Calculated properties

Mg2PtGa in P63/mmc by r²SCAN => magnetization M 0.0 μB per atom
GdCuSi2 in Cmcm by r²SCAN => magnetization M 0.0 μB per atom
Ca$_2$Ni$_7$ in R-3m by r²SCAN (remark: the magnetic order is undecided) => magnetization M 0.3 μB per atom
BaSn(PO$_4$)$_2$ in C2/m by r²SCAN+rVV10 => magnetization M 0.0 μB per atom
Ti$_4$GaAlN$_2$ in P-6m2 by r²SCAN => magnetization M 0.0 μB per atom
Cs$_3$Er$_5$P$_6$S$_{24}$ in Cc by HSEsol (remark: 4f moments left out) => magnetization M 0.0 μB per atom
Mg2CdSe3 in Cmc21 by r²SCAN+rVV10 => magnetization M 0.0 μB per atom
Y$_6$ScS$_8$ in Fm-3m by r²SCAN+rVV10 => magnetization M 0.0 μB per atom
FeSn$_4$ in P4/mmm by r²SCAN => magnetization M 0.0 μB per atom
Sr6ScAl(BO3)6 in R-3 by r²SCANh => magnetization M 0.0 μB per atom
La$_3$Ni$_2$In$_7$ in Cmmm by r²SCAN => magnetization M 0.0 μB per atom
La$_2$Zn$_3$Ge$_6$ in Cmcm by r²SCAN => magnetization M 0.0 μB per atom
Sr2Zn3O5 in Immm by r²SCAN => magnetization M 0.0 μB per atom
MnTi$_2$O$_2$(PO$_4$)$_2$ in P2$_1$/c by r²SCAN+U (remark: the magnetic order is undecided) => magnetization M 0.3 μB per atom
BeAl$_2$S$_4$ in I-4 by r²SCAN => magnetization M 0.0 μB per atom
Mn$_3$Ni in P-4m2 by r²SCAN (remark: the magnetic order is undecided) => magnetization M 0.0 μB per atom
ZrGe2O6 in Pbcn by r²SCAN => magnetization M 0.0 μB per atom
Cd$_2$Sn$_2$As$_3$P in C2 by HSE => magnetization M 0.0 μB per atom
SrRuB in P4/nmm by vdW-DF3-opt2 => magnetization M 0.0 μB per atom
Zr3Cd2O in P4132 by r²SCAN (remark: the magnetic order is undecided) => magnetization M 0.1 μB per atom
LiNiAsO$_4$ in Imma by r²SCAN+U => magnetization M 0.0 μB per atom
yttrium dititanate in P2$_1$/c by r²SCAN => magnetization M 0.0 μB per atom
TiCrSi$_4$ in P2 by r²SCAN => magnetization M 0.0 μB per atom
Y$_3$MnCo$_8$ in R-3m by r²SCAN => magnetization M 1.2 μB per atom
Sr2MgH6 in P-3 by r²SCAN+rVV10 => magnetization M 0.0 μB per atom
CdZn$_3$Au$_2$Ga$_2$S$_8$ in P1 by r²SCAN => magnetization M 0.0 μB per atom
TbCoSi$_2$ in Cmcm by r²SCAN (remark: 4f moments left out) => magnetization M 0.0 μB per atom
LiTiSi$_2$O$_6$ in C2/c by r²SCAN (remark: the magnetic order is undecided) => magnetization M 0.1 μB per atom
baddeleyite-type niobium oxynitride by r²SCAN => magnetization M 0.0 μB per atom
CrMoO$_4$ in C2/m by r²SCAN+U => magnetization M 0.0 μB per atom
Ti4ZnO2 in Cmcm by r²SCAN (remark: the magnetic order is undecided) => magnetization M 0.0 μB per atom
AgCuZnSnTe$_4$ in I-4 by r²SCAN+rVV10 => magnetization M 0.0 μB per atom